[DFT (r2SCAN)] Pd3Se4 (space group I41/amd), Cl substituting for Se, 1 in 16: density of states within about 0.4 eV of the Fermi level = 0.513 states/eV per atom
[hybrid DFT (HSE06)] Mg3Ag2Ga9 (space group C2/m, monoclinic) (remark: doubtful): density of states within about 0.4 eV of the Fermi level = 0.233 states/eV per atom
[DFT (LDA)] Sc4Pd4SnPb (space group P4/m, tetragonal): density of states within about 0.4 eV of the Fermi level = 0.533 states/eV per atom
[SOGGA] V2NiSi2 (space group C2/m, monoclinic): density of states within about 0.4 eV of the Fermi level = 0.656 states/eV per atom
[hybrid DFT (HSE06)] Cu6GaO8 (space group I4/mmm, tetragonal), cobalt atom occupying a copper lattice site, 1 in 12 (remark: doubtful: the cell isn't fully relaxed): density of states within about 0.4 eV of the Fermi level = 0.002 states/eV per atom, net spin moment of the cell = 4 μB, largest spin moment on one atom = 1.750 μB
[DFT (r2SCAN)] Nb2CuCS2 (space group P3m1): density of states within about 0.4 eV of the Fermi level = 0.266 states/eV per atom
[DFT-PBEsol] VPdS2 (space group P-6m2, hexagonal), neutral vacant vanadium site, 36-atom cell: density of states within about 0.4 eV of the Fermi level = 0.558 states/eV per atom
[DFT-PBEsol] SnSi5C4Ge2 (space group Pmm2, orthorhombic), boron atom occupying a carbon lattice site (site 1 of 4), 1 in 16: density of states within about 0.4 eV of the Fermi level = 0.142 states/eV per atom
[r2SCAN+SOC] Pt3Pd5 (space group R-3m, rhombohedral), neutral vacant platinum site, 32-atom cell: density of states within about 0.4 eV of the Fermi level = 1.473 states/eV per atom
[GFN1-xTB (tight binding)] TiSnPt2Se8 (space group P3m1, trigonal) (remark: doubtful: it relaxed to a cell whose proportions differ from the given one's by over 8%): density of states within about 0.4 eV of the Fermi level = 0.808 states/eV per atom
[DFT-PBEsol] Ta4InC3 (space group P63/mmc), Pb substituting for In, 25% Pb: density of states within about 0.4 eV of the Fermi level = 0.295 states/eV per atom
[SOGGA11] Ta2WMo3N4 (space group P4mm, tetragonal), oxygen atom occupying a nitrogen lattice site (site 2 of 4), 1 in 16: density of states within about 0.4 eV of the Fermi level = 0.321 states/eV per atom